Simulation summary

Bi₃PTe₂Br₂ in R3m, #160 by HSE06 with spin-orbit coupling -> share of the conduction edge's spins on one axis in HSE06 50 %, spin splitting at the conduction edge in HSE06 245 meV, band gap with spin-orbit coupling in HSE06 0.07 eV, spin splitting at the valence edge in HSE06 209 meV, linear coefficient of the conduction edge's spin splitting in HSE06 3.30 eV Å, overall share of the conduction edge's spins on one axis in HSE06 50 %
BiAsTeSeS in R3m by HSE06 with spin-orbit coupling -> share of the conduction edge's spins on one axis in HSE06 50 %, spin splitting at the conduction edge in HSE06 201 meV, band gap with spin-orbit coupling in HSE06 0.22 eV, spin splitting at the valence edge in HSE06 93 meV, linear coefficient of the conduction edge's spin splitting in HSE06 3.36 eV Å, overall share of the conduction edge's spins on one axis in HSE06 50 %
Bi₂WO₆ (bismuth tungstate) in Aea2, #41 by HSE06 with spin-orbit coupling -> share of the conduction edge's spins on one axis in HSE06 92 %, spin splitting at the conduction edge in HSE06 152 meV, band gap with spin-orbit coupling in HSE06 3.48 eV, share of the valence edge's spins on one axis in HSE06 75 %, spin splitting at the valence edge in HSE06 0.000 meV, linear coefficient of the valence edge's spin splitting in HSE06 0.06 eV Å
ScInSb₂B₃N₃Te₆ in P3, #143 by HSE06 with spin-orbit coupling -> share of the conduction edge's spins on one axis in HSE06 85 %, spin splitting at the conduction edge in HSE06 12 meV, band gap with spin-orbit coupling in HSE06 0.24 eV, spin splitting at the valence edge in HSE06 159 meV, linear coefficient of the conduction edge's spin splitting in HSE06 0.47 eV Å, overall share of the conduction edge's spins on one axis in HSE06 82 %
PbBiAuS₃ in R3m, #160 by HSE06 with spin-orbit coupling -> share of the conduction edge's spins on one axis in HSE06 50 %, spin splitting at the conduction edge in HSE06 3 meV, band gap with spin-orbit coupling in HSE06 0.72 eV, spin splitting at the valence edge in HSE06 78 meV, linear coefficient of the conduction edge's spin splitting in HSE06 0.28 eV Å, overall share of the conduction edge's spins on one axis in HSE06 50 %
PbCO₃ (lead carbonate) in P6₃mc, #186 by HSE06 with spin-orbit coupling -> share of the conduction edge's spins on one axis in HSE06 50 %, spin splitting at the conduction edge in HSE06 7 meV, band gap with spin-orbit coupling in HSE06 4.02 eV, spin splitting at the valence edge in HSE06 11 meV, linear coefficient of the conduction edge's spin splitting in HSE06 0.23 eV Å, overall share of the conduction edge's spins on one axis in HSE06 50 % [measured: PbCO3 (Pnma): band gap = 4.4 eV]
PbC₂NH₈I₂Br in P1, #1 by HSE06 with spin-orbit coupling -> share of the conduction edge's spins on one axis in HSE06 53 %, spin splitting at the conduction edge in HSE06 171 meV, band gap with spin-orbit coupling in HSE06 1.08 eV, share of the valence edge's spins on one axis in HSE06 78 %, spin splitting at the valence edge in HSE06 37 meV, linear coefficient of the valence edge's spin splitting in HSE06 0.87 eV Å
BiAsTe₂S in R3m, #160 by HSE06 with spin-orbit coupling -> share of the conduction edge's spins on one axis in HSE06 50 %, spin splitting at the conduction edge in HSE06 121 meV, band gap with spin-orbit coupling in HSE06 0.11 eV, share of the valence edge's spins on one axis in HSE06 50 %, spin splitting at the valence edge in HSE06 135 meV, linear coefficient of the valence edge's spin splitting in HSE06 3.23 eV Å
BiBO₃ (bismuth orthoborate) in Cc, #9 by HSE06 with spin-orbit coupling -> share of the conduction edge's spins on one axis in HSE06 89 %, spin splitting at the conduction edge in HSE06 144 meV, band gap with spin-orbit coupling in HSE06 3.85 eV, share of the valence edge's spins on one axis in HSE06 51 %, spin splitting at the valence edge in HSE06 93 meV, linear coefficient of the valence edge's spin splitting in HSE06 0.34 eV Å
alpha-germanium telluride in R3m, #160 by HSE06 with spin-orbit coupling -> share of the conduction edge's spins on one axis in HSE06 87 %, spin splitting at the conduction edge in HSE06 44 meV, band gap with spin-orbit coupling in HSE06 0.61 eV, spin splitting at the valence edge in HSE06 190 meV, linear coefficient of the conduction edge's spin splitting in HSE06 1.12 eV Å, overall share of the conduction edge's spins on one axis in HSE06 48 % [measured: optical gap = 0.8 eV (crystalline, approximate absorption edge, probably Burstein-shifted above the true gap)]